Relaxed structures from a DFT study of interstitial O near the interface of SiO2 on Si(001)

They can include metastable forms and reference structures, such as a clean host or a free molecule. Learned potentials proposed many of the starting structures, and made any amorphous part.

A periodic cell (H6O87Si166, charge +1, net moment 1 μB), relaxed in r2SCAN:
259
Lattice="12.1738 0 0 0 12.1738 0 -0.3008 0.1299 29.8115" pbc="T T T"
O 6.015 6.072 0.1
Si 9.378 11.242 0.13
O 3.834 1.386 0.211
Si 2.51 8.935 0.392
Si 2.283 0.924 0.532
O 10.435 10.074 0.475
Si 4.526 5.555 0.633
Si 11.77 7.673 0.622
Si 7.134 10.561 0.639
Si 5.307 1.919 0.712
Si 11.933 3.904 0.724
Si 7.496 6.619 0.687
Si 9.586 3.28 0.89
O 9.91 0.291 1.03
Si 2.35 10.974 1.662
Si 3.551 7.333 1.827
Si 6.132 0.074 1.93
Si 1.137 2.429 1.944
Si 7.229 8.587 1.944
Si 10.937 9.42 1.918
Si 8.443 4.96 2.038
Si 12.133 5.863 1.975
Si 4.841 3.739 2.071
Si 9.682 1.394 2.221
Si 4.189 11.551 3.142
Si 5.351 8.005 3.25
Si 0.541 10.411 3.152
Si 2.938 3.138 3.311
Si 1.792 6.635 3.256
Si 9.07 9.089 3.334
Si 7.824 0.686 3.434
Si 11.603 1.783 3.444
Si 6.666 4.282 3.409
Si 10.279 5.553 3.383
Si 1.146 8.543 4.537
Si 3.56 1.213 4.552
Si 6.017 6.173 4.646
Si 4.768 9.8 4.635
Si 10.904 3.676 4.688
Si 2.386 4.912 4.721
Si 8.462 10.959 4.669
Si -0.035 12.105 4.709
Si 7.222 2.478 4.785
Si 9.676 7.337 4.761
Si 1.788 0.609 6.003
Si 5.345 1.825 6.009
Si 0.544 4.302 6.045
Si 4.224 5.518 6.038
Si 11.545 7.967 6.02
Si 2.943 9.146 5.975
Si 6.613 10.37 6.014
Si 10.278 11.556 6.044
Si 9.089 3.068 6.066
Si 7.825 6.729 6.06
Si 9.684 1.231 7.396
Si 1.161 2.449 7.365
Si 4.791 3.658 7.374
Si 8.454 4.889 7.405
Si -0.056 6.126 7.39
Si 3.576 7.335 7.38
Si 7.221 8.555 7.404
Si 10.895 9.755 7.414
Si 2.359 10.968 7.363
Si 6.002 12.2 7.382
Si 7.839 0.653 8.743
Si 11.51 1.859 8.739
Si 2.973 3.068 8.741
Si 6.624 4.239 8.735
Si 10.29 5.506 8.748
Si 4.164 11.586 8.725
Si 1.764 6.698 8.758
Si 5.401 7.929 8.755
Si 9.058 9.144 8.766
Si 0.543 10.396 8.753
Si -0.055 0.062 10.112
Si 3.579 1.246 10.104
Si 10.915 3.682 10.12
Si 2.369 4.862 10.134
Si 5.997 6.051 10.084
Si 9.649 7.294 10.118
Si 1.133 8.539 10.074
Si 4.767 9.775 10.069
Si 8.452 11.003 10.092
Si 7.256 2.468 10.152
Si 11.495 7.906 11.437
Si 2.955 9.131 11.419
Si 6.578 10.428 11.398
Si 10.281 11.638 11.448
Si 1.757 0.671 11.494
Si 5.402 1.849 11.477
Si 9.099 3.116 11.513
Si 0.568 4.222 11.522
Si 4.197 5.465 11.49
Si 7.811 6.641 11.454
Si 7.078 8.521 12.627
Si 10.839 9.756 12.724
Si 2.342 10.956 12.742
Si 0.004 6.092 12.806
Si 3.569 7.326 12.795
Si 6.021 12.217 12.846
Si 9.708 1.287 12.861
Si 4.787 3.64 12.88
Si 1.157 2.421 12.994
Si 8.488 4.911 12.951
Si 8.855 9.194 13.878
Si 5.365 7.991 14.131
Si 0.526 10.275 14.062
Si 4.137 11.565 14.114
Si 7.869 0.727 14.203
Si 10.425 5.59 14.244
Si 1.82 6.665 14.204
Si 6.598 4.226 14.263
Si 11.469 1.775 14.369
Si 3.023 3.036 14.363
Si 9.725 7.626 15.319
Si 6.034 6.191 15.439
Si 1.244 8.528 15.444
Si 8.325 10.943 15.385
Si 4.763 9.8 15.529
Si 3.553 1.083 15.63
Si 11.99 11.893 15.582
Si 7.156 2.404 15.749
Si 10.945 3.726 15.681
Si 2.503 4.952 15.695
O 10.624 8.798 16.167
Si 10.305 10.408 16.508
Si 8.03 6.64 16.557
Si 1.744 0.077 16.844
Si 6.408 10.95 16.757
Si 8.889 3.584 16.885
Si 2.874 9.386 16.868
Si 5.513 1.071 17
Si 0.611 4.512 17.026
Si 4.404 5.63 17.018
O 8.357 5.13 17.091
O 2.336 10.83 17.432
O 0.128 5.986 17.615
H 4.892 4.417 17.741
O 7.923 7.697 17.832
O 1.235 0.92 18.144
O 3.253 8.499 18.212
O 6.848 10.2 18.199
O 10.059 10.354 18.158
O 1.019 3.554 18.307
O 9.134 3.098 18.437
Si 4.277 7.327 18.686
Si 7.107 8.718 18.737
Si 11.486 6.414 18.945
O 10.824 7.9 18.861
Si 1.567 2.214 19.045
O 10.232 5.439 19.091
Si 4.582 1.391 19.209
O 3.184 2.265 19.234
O 5.712 8.046 19.161
Si 10.131 9.256 19.317
Si 9.573 4.084 19.648
O 4.282 12.069 19.809
O 8.418 8.995 19.928
O 3.724 6.683 20.09
O 5.608 2.156 20.213
O 0.336 6.348 20.177
O 0.777 2.007 20.453
O 10.701 3.364 20.508
O 8.311 4.54 20.514
H 10.731 9.802 20.523
H 2.113 10.999 20.588
O 6.037 5.71 20.863
Si 3.442 11.395 21.046
O 8 1.547 21.121
H 2.38 7.976 21.053
O 10.594 0.862 21.201
Si 11.539 2.201 21.212
O 8.637 11.229 21.222
Si 4.62 6.275 21.395
Si 6.515 2.038 21.546
Si 8.22 9.72 21.512
Si 7.209 4.893 21.612
O 4.218 10.093 21.629
Si 9.096 0.527 21.723
Si 0.52 6.948 21.664
O 1.674 8.074 21.7
O 6.697 9.46 21.843
O 11.298 7.656 22.081
O 3.327 0.313 22.237
O 6.639 3.505 22.222
O 4.853 7.618 22.248
O 3.904 5.127 22.26
Si 5.215 9.164 22.471
O 5.848 1.017 22.623
O 0.801 5.697 22.641
O 9.206 9.056 22.558
O 11.784 2.683 22.736
O 7.756 5.844 22.804
Si 4.333 1.082 23.237
O 3.897 2.63 23.235
O 9.964 4.593 23.194
O 9.003 0.596 23.328
Si 10.407 8.236 23.284
Si 3.845 4.19 23.586
Si 11 3.544 23.865
Si 8.948 5.649 23.887
O 9.721 7.048 24.135
O 5.214 9.457 24.065
Si 1.082 5.325 24.186
O 11.307 9.163 24.249
O 2.43 4.469 24.3
O 11.3 0.268 24.471
Si 9.86 0.976 24.642
O 5.031 4.566 24.626
O 4.276 0.39 24.703
O -0.111 4.379 24.745
O 10.109 2.563 24.781
O 1.168 6.692 25.022
O 1.713 12.021 24.956
O 4.846 7.109 25.088
O 8.405 5.088 25.284
Si 5.519 8.546 25.391
O 7.136 8.494 25.6
Si 0.241 12.195 25.609
Si 4.952 5.669 25.815
Si 3.095 12.285 25.779
O 9.087 0.477 25.939
Si 11.216 9.409 25.868
O 9.627 9.451 26.123
O -0.213 10.787 26.308
Si 1.158 7.395 26.48
O 2.314 8.526 26.478
O 0.338 1.36 26.553
O -0.264 8.164 26.648
Si 8.111 9.278 26.643
O 2.935 1.428 26.713
O 3.676 5.314 26.718
O 6.284 5.769 26.71
Si 7.744 5.081 26.756
O 4.863 9.067 26.779
O 7.476 10.761 26.809
O 3.275 11.031 26.774
O 7.436 3.566 27.201
Si 3.363 9.49 27.242
Si 8.283 12.106 27.209
Si 1.586 1.96 27.451
O 1.784 3.579 27.598
O 1.404 6.228 27.591
O 7.263 1.04 27.766
Si 2.509 5.035 27.796
O 8.728 5.889 27.759
O 8.196 8.486 28.042
Si 7.288 2.52 28.416
O 9.33 11.73 28.377
Si 8.765 7.158 28.804
O 3.089 9.332 28.831
O 1.298 1.232 28.869
H -0.141 4.271 29.126
O 3.214 5.171 29.246
H 6.056 10.473 29.202
O 5.904 2.62 29.26
O 8.581 2.792 29.34
O 10.306 7.418 29.307
O 0.71 8.449 29.797

A periodic cell (H6O87Si166, charge +2), relaxed in r2SCAN:
259
Lattice="12.1738 0 0 0 12.1738 0 -0.3008 0.1299 29.8115" pbc="T T T"
O 6.013 6.073 0.103
Si 9.375 11.245 0.132
O 3.832 1.39 0.215
Si 2.511 8.937 0.387
Si 2.28 0.93 0.533
O 10.429 10.073 0.476
Si 4.522 5.558 0.63
Si 11.77 7.675 0.621
Si 7.131 10.564 0.64
Si 5.306 1.925 0.71
Si 11.929 3.905 0.731
Si 7.495 6.62 0.686
Si 9.582 3.279 0.893
O 9.91 0.287 1.041
Si 2.348 10.977 1.659
Si 3.547 7.335 1.825
Si 6.13 0.079 1.93
Si 7.224 8.589 1.943
Si 10.934 9.421 1.917
Si 1.132 2.431 1.951
Si 8.437 4.959 2.041
Si 12.127 5.866 1.98
Si 4.836 3.742 2.072
Si 9.68 1.394 2.227
Si 4.187 11.557 3.142
Si 5.346 8.006 3.247
Si 0.54 10.413 3.15
Si 2.933 3.142 3.315
Si 1.788 6.638 3.257
Si 9.065 9.088 3.332
Si 7.821 0.686 3.438
Si 6.659 4.283 3.411
Si 10.271 5.555 3.386
Si 11.601 1.784 3.454
Si 1.141 8.547 4.538
Si 3.559 1.218 4.556
Si 6.008 6.175 4.647
Si 4.761 9.8 4.63
Si 10.894 3.68 4.694
Si 2.379 4.916 4.724
Si 8.456 10.956 4.668
Si -0.032 12.102 4.716
Si 7.216 2.479 4.788
Si 9.667 7.338 4.764
Si 1.794 0.603 6.011
Si 5.343 1.83 6.017
Si 0.535 4.305 6.047
Si 4.216 5.524 6.042
Si 11.538 7.968 6.019
Si 2.94 9.149 5.976
Si 6.605 10.364 6.01
Si 10.274 11.552 6.042
Si 9.077 3.072 6.073
Si 7.813 6.732 6.064
Si 9.674 1.225 7.389
Si 1.156 2.449 7.358
Si 4.79 3.67 7.382
Si 8.439 4.896 7.414
Si -0.065 6.131 7.394
Si 3.571 7.342 7.384
Si 7.209 8.555 7.413
Si 10.887 9.753 7.416
Si 2.366 10.961 7.381
Si 5.989 12.191 7.375
Si 7.821 0.641 8.726
Si 11.502 1.851 8.724
Si 2.969 3.065 8.732
Si 6.612 4.265 8.761
Si 10.277 5.513 8.75
Si 1.758 6.705 8.757
Si 5.389 7.932 8.773
Si 9.049 9.142 8.77
Si 0.538 10.39 8.756
Si 4.178 11.57 8.752
Si -0.068 0.058 10.107
Si 3.562 1.242 10.099
Si 7.225 2.45 10.125
Si 10.902 3.672 10.096
Si 2.374 4.865 10.116
Si 5.986 6.084 10.135
Si 9.639 7.3 10.133
Si 1.127 8.54 10.087
Si 4.785 9.762 10.123
Si 8.434 11.002 10.088
Si 2.942 9.13 11.447
Si 10.257 11.642 11.432
Si 1.74 0.665 11.489
Si 5.375 1.855 11.467
Si 9.07 3.086 11.458
Si 0.569 4.216 11.473
Si 4.169 5.473 11.519
Si 7.82 6.673 11.509
Si 11.489 7.903 11.452
Si 6.617 10.404 11.458
Si 10.839 9.784 12.722
Si 9.681 1.286 12.835
Si -0.002 6.056 12.778
Si 3.547 7.336 12.836
Si 7.177 8.555 12.786
Si 2.328 10.968 12.765
Si 5.98 12.22 12.831
Si 4.769 3.635 12.891
Si 8.447 4.846 12.898
Si 1.159 2.44 12.957
Si 10.388 5.445 14.138
Si 9.041 9.154 14.094
Si 0.494 10.284 14.073
Si 4.117 11.558 14.133
Si 7.812 0.764 14.154
Si 1.769 6.662 14.225
Si 5.368 7.986 14.163
Si 11.453 1.838 14.301
Si 6.59 4.216 14.263
Si 3.001 3.031 14.364
Si 10.018 7.423 15.342
Si 6.127 6.205 15.442
Si 8.162 11.002 15.394
Si 0.84 8.424 15.48
Si 4.593 9.736 15.543
Si 12 12.027 15.531
Si 3.525 1.076 15.644
Si 10.951 3.712 15.681
Si 2.525 4.953 15.695
Si 7.139 2.396 15.758
O 11.439 8.075 15.961
Si 8.167 6.629 16.572
Si 10.095 11.117 16.587
Si 6.243 10.924 16.789
Si 8.896 3.557 16.898
Si 2.638 9.281 16.881
Si 1.726 12.246 16.882
Si 5.474 1.08 17.015
Si 0.64 4.49 17.029
Si 4.458 5.628 16.999
O 8.353 5.1 17.121
O 2.191 10.767 17.424
O 0.175 5.956 17.635
H 4.913 4.409 17.735
O 7.947 7.719 17.802
O 10.062 10.256 17.973
O 1.229 0.885 18.198
O 3.162 8.44 18.207
O 6.828 10.204 18.189
O 1.01 3.513 18.299
O 9.163 3.067 18.443
Si 4.248 7.309 18.668
Si 7.095 8.712 18.708
O 10.817 7.882 18.789
Si 11.499 6.399 18.938
Si 1.565 2.2 19.075
O 10.245 5.424 19.067
O 5.69 8.047 19.101
Si 4.572 1.388 19.231
O 3.181 2.267 19.245
Si 10.117 9.236 19.227
Si 9.586 4.074 19.65
O 4.261 12.059 19.798
O 8.435 9.015 19.872
O 3.725 6.667 20.079
O 5.61 2.143 20.222
O 0.331 6.375 20.178
H 10.751 9.87 20.37
O 0.786 2.011 20.483
O 10.72 3.375 20.516
O 8.317 4.54 20.497
H 2.107 10.992 20.611
O 6.043 5.703 20.838
O 8.005 1.556 21.124
H 2.406 7.956 21.063
Si 3.44 11.387 21.057
O 10.597 0.87 21.193
Si 11.541 2.208 21.234
O 8.645 11.243 21.177
Si 4.629 6.264 21.384
Si 8.231 9.736 21.478
Si 6.52 2.04 21.558
Si 7.216 4.897 21.599
O 4.229 10.086 21.616
Si 9.1 0.532 21.721
Si 0.525 6.962 21.673
O 1.697 8.069 21.704
O 6.708 9.452 21.785
O 11.311 7.694 22.067
O 3.343 0.31 22.24
O 6.644 3.513 22.216
O 4.87 7.613 22.222
O 3.911 5.122 22.252
O 9.223 9.078 22.515
Si 5.235 9.158 22.451
O 5.858 1.02 22.636
O 0.779 5.704 22.644
O 11.774 2.686 22.755
O 7.76 5.857 22.782
Si 4.34 1.084 23.248
O 3.901 2.63 23.23
O 9.959 4.603 23.197
O 9.008 0.577 23.323
Si 10.411 8.259 23.273
Si 3.841 4.19 23.584
Si 10.986 3.551 23.88
Si 8.943 5.666 23.88
O 5.252 9.453 24.04
O 9.715 7.069 24.109
Si 1.072 5.327 24.189
O 11.298 9.186 24.246
O 2.419 4.467 24.282
O 11.301 0.281 24.472
Si 9.854 0.974 24.644
O 5.022 4.57 24.626
O 4.278 0.394 24.712
O 10.084 2.565 24.778
O -0.121 4.384 24.755
O 1.167 6.694 25.022
O 1.713 12.033 24.959
O 4.853 7.115 25.074
O 8.39 5.115 25.275
Si 5.529 8.55 25.382
O 7.143 8.494 25.606
Si 0.241 12.206 25.611
Si 3.092 0.119 25.787
Si 4.945 5.678 25.812
O 9.08 0.47 25.935
Si 11.213 9.422 25.868
O 9.624 9.46 26.127
O -0.215 10.799 26.309
Si 1.155 7.402 26.479
O 2.312 8.532 26.473
O 0.335 1.372 26.555
O -0.267 8.173 26.64
O 2.934 1.438 26.718
O 3.662 5.332 26.707
O 6.273 5.771 26.714
Si 8.111 9.284 26.65
Si 7.738 5.092 26.753
O 4.86 9.08 26.759
O 7.47 10.763 26.818
O 3.268 11.039 26.782
O 7.442 3.575 27.199
Si 3.362 9.494 27.236
Si 8.277 12.11 27.212
Si 1.582 1.972 27.453
O 1.779 3.59 27.596
O 1.397 6.24 27.595
O 7.259 1.049 27.762
Si 2.503 5.047 27.794
O 8.724 5.9 27.754
O 8.197 8.495 28.052
Si 7.286 2.529 28.414
O 9.325 11.741 28.382
Si 8.765 7.162 28.805
O 3.093 9.328 28.827
O 1.293 1.246 28.873
H -0.141 4.272 29.134
O 3.215 5.178 29.241
H 6.049 10.476 29.204
O 5.902 2.628 29.26
O 8.577 2.794 29.344
O 10.306 7.417 29.308
O 0.709 8.452 29.799

A periodic cell (H6O87Si166, charge +1, net moment 1 μB), relaxed in r2SCAN:
259
Lattice="12.1738 0 0 0 12.1738 0 -0.3008 0.1299 29.8115" pbc="T T T"
O 6.012 6.07 0.102
Si 9.373 11.243 0.132
O 3.831 1.388 0.213
Si 2.508 8.935 0.387
Si 2.28 0.927 0.535
O 10.429 10.074 0.476
Si 4.521 5.555 0.631
Si 11.767 7.673 0.622
Si 7.129 10.562 0.642
Si 5.305 1.921 0.712
Si 11.928 3.903 0.731
Si 7.492 6.618 0.69
Si 9.581 3.278 0.896
O 9.907 0.29 1.034
Si 2.347 10.974 1.66
Si 3.545 7.332 1.825
Si 6.129 0.076 1.932
Si 7.223 8.586 1.946
Si 10.933 9.42 1.918
Si 1.131 2.428 1.951
Si 8.435 4.957 2.043
Si 12.125 5.865 1.98
Si 4.835 3.739 2.073
Si 9.679 1.392 2.227
Si 4.186 11.553 3.144
Si 5.343 8.003 3.249
Si 0.538 10.41 3.153
Si 2.932 3.138 3.317
Si 1.786 6.636 3.259
Si 9.065 9.086 3.334
Si 7.821 0.683 3.439
Si 6.658 4.281 3.414
Si 10.271 5.552 3.388
Si 11.6 1.78 3.455
Si 1.14 8.544 4.541
Si 3.557 1.213 4.558
Si 4.76 9.797 4.633
Si 10.894 3.676 4.696
Si 2.378 4.913 4.726
Si 6.007 6.173 4.65
Si 8.456 10.953 4.671
Si -0.033 12.099 4.718
Si 7.216 2.476 4.79
Si 9.667 7.336 4.766
Si 1.792 0.599 6.015
Si 5.342 1.825 6.018
Si 0.535 4.302 6.05
Si 4.214 5.521 6.045
Si 11.537 7.966 6.023
Si 2.939 9.147 5.98
Si 6.605 10.361 6.013
Si 10.274 11.549 6.045
Si 9.077 3.069 6.076
Si 7.813 6.729 6.067
Si 9.673 1.222 7.393
Si 1.154 2.445 7.362
Si 4.788 3.663 7.381
Si 8.44 4.893 7.417
Si -0.065 6.128 7.396
Si 3.57 7.341 7.388
Si 7.21 8.553 7.417
Si 10.888 9.751 7.421
Si 2.365 10.959 7.386
Si 5.989 12.187 7.379
Si 7.821 0.636 8.731
Si 11.502 1.847 8.73
Si 2.968 3.061 8.735
Si 6.611 4.258 8.759
Si 10.278 5.512 8.754
Si 1.756 6.706 8.761
Si 5.389 7.93 8.775
Si 9.05 9.141 8.776
Si 0.537 10.389 8.764
Si 4.178 11.566 8.756
Si -0.072 0.056 10.117
Si 3.56 1.237 10.104
Si 7.227 2.447 10.127
Si 10.901 3.67 10.099
Si 2.374 4.864 10.117
Si 5.988 6.076 10.129
Si 9.641 7.297 10.138
Si 1.125 8.538 10.095
Si 4.786 9.759 10.127
Si 8.437 11 10.096
Si 10.257 11.638 11.449
Si 1.739 0.66 11.497
Si 5.377 1.847 11.469
Si 9.072 3.077 11.464
Si 0.57 4.216 11.475
Si 4.172 5.472 11.516
Si 7.813 6.669 11.503
Si 11.484 7.91 11.463
Si 2.942 9.134 11.451
Si 6.619 10.396 11.463
Si 10.83 9.779 12.744
Si -0.004 6.055 12.778
Si 3.552 7.335 12.832
Si 7.196 8.545 12.786
Si 2.311 10.959 12.778
Si 5.986 12.215 12.835
Si 9.68 1.287 12.853
Si 4.774 3.634 12.888
Si 8.448 4.844 12.892
Si 1.156 2.441 12.959
Si 10.381 5.453 14.138
Si 9.016 9.176 14.114
Si 0.471 10.32 14.104
Si 4.114 11.557 14.125
Si 7.814 0.738 14.17
Si 1.77 6.671 14.219
Si 5.374 7.992 14.152
Si 11.469 1.826 14.315
Si 6.593 4.215 14.261
Si 3.006 3.03 14.359
Si 10.017 7.438 15.335
Si 6.133 6.21 15.432
Si 8.265 11.012 15.427
Si 0.838 8.433 15.47
Si 4.614 9.746 15.538
Si 3.527 1.076 15.641
Si 11.949 12.025 15.566
Si 10.951 3.713 15.671
Si 2.526 4.958 15.685
Si 7.146 2.395 15.752
O 11.456 8.032 15.953
Si 8.174 6.629 16.567
Si 6.298 10.933 16.748
Si 1.705 0.081 16.853
Si 8.899 3.553 16.893
Si 2.644 9.292 16.865
Si 10.01 11.517 16.873
Si 5.486 1.073 17
Si 0.641 4.489 17.02
Si 4.459 5.639 16.988
O 8.358 5.098 17.117
O 2.196 10.778 17.399
O 0.185 5.952 17.641
H 4.911 4.426 17.736
O 7.939 7.702 17.808
O 10.051 10.259 17.983
O 1.25 0.878 18.201
O 3.165 8.456 18.203
O 6.828 10.203 18.173
O 1.016 3.511 18.29
O 9.156 3.076 18.445
Si 4.251 7.325 18.656
Si 7.097 8.718 18.697
O 10.822 7.883 18.797
Si 11.503 6.406 18.933
Si 1.572 2.199 19.064
O 10.252 5.426 19.073
O 5.69 8.057 19.106
Si 4.578 1.391 19.21
Si 10.127 9.253 19.209
O 3.188 2.274 19.25
Si 9.587 4.079 19.645
O 4.267 12.065 19.799
O 8.423 9.009 19.874
O 3.728 6.677 20.07
O 5.615 2.143 20.212
O 0.336 6.376 20.178
H 10.742 9.838 20.392
O 0.788 2.017 20.477
O 10.712 3.375 20.521
O 8.323 4.546 20.503
H 2.11 10.99 20.603
O 6.045 5.706 20.839
Si 3.443 11.39 21.046
O 8.008 1.555 21.125
H 2.395 7.966 21.053
O 10.601 0.866 21.197
Si 11.544 2.207 21.224
O 8.646 11.239 21.182
Si 4.628 6.272 21.373
Si 6.521 2.039 21.546
Si 8.232 9.726 21.463
Si 7.216 4.896 21.596
O 4.229 10.09 21.617
Si 9.102 0.527 21.714
Si 0.527 6.955 21.67
O 1.706 8.056 21.719
O 6.711 9.46 21.802
O 11.316 7.682 22.08
O 3.338 0.308 22.237
O 6.642 3.511 22.211
O 3.912 5.129 22.247
O 4.872 7.615 22.223
Si 5.236 9.161 22.447
O 9.219 9.069 22.512
O 5.856 1.022 22.629
O 0.78 5.693 22.64
O 11.778 2.682 22.75
O 7.755 5.849 22.79
Si 4.338 1.085 23.236
O 3.899 2.632 23.223
O 9.964 4.603 23.201
O 9.008 0.576 23.32
Si 10.405 8.255 23.269
Si 3.844 4.193 23.573
Si 10.991 3.546 23.874
Si 8.943 5.663 23.88
O 5.242 9.452 24.042
O 9.71 7.067 24.114
Si 1.074 5.321 24.184
O 11.289 9.184 24.246
O 2.426 4.469 24.282
O 11.299 0.274 24.474
Si 9.854 0.972 24.639
O 5.025 4.568 24.62
O 4.275 0.399 24.705
O 10.089 2.562 24.777
O -0.115 4.375 24.754
O 1.165 6.689 25.018
O 1.71 12.029 24.957
O 4.849 7.112 25.076
O 8.396 5.108 25.278
Si 5.524 8.548 25.378
O 7.138 8.492 25.605
Si 0.239 12.201 25.611
Si 3.092 0.117 25.78
Si 4.946 5.673 25.807
O 9.08 0.47 25.933
Si 11.21 9.417 25.867
O 9.623 9.457 26.135
O -0.216 10.792 26.31
Si 1.154 7.397 26.474
O 2.31 8.529 26.469
O 0.335 1.365 26.556
O -0.268 8.168 26.637
O 2.933 1.432 26.716
O 3.665 5.323 26.707
O 6.274 5.767 26.709
Si 8.106 9.28 26.65
Si 7.738 5.089 26.752
O 4.858 9.074 26.76
O 7.468 10.762 26.815
O 3.27 11.036 26.773
O 7.439 3.573 27.2
Si 3.36 9.491 27.233
Si 8.277 12.108 27.209
Si 1.582 1.965 27.453
O 1.78 3.585 27.595
O 1.399 6.235 27.589
O 7.26 1.046 27.762
Si 2.505 5.041 27.791
O 8.721 5.897 27.756
O 8.189 8.491 28.052
Si 7.286 2.526 28.416
O 9.323 11.736 28.379
Si 8.76 7.161 28.807
O 3.087 9.328 28.823
O 1.294 1.24 28.873
H -0.145 4.269 29.133
O 3.215 5.174 29.239
H 6.05 10.475 29.204
O 5.901 2.623 29.26
O 8.577 2.792 29.344
O 10.302 7.418 29.307
O 0.706 8.449 29.797
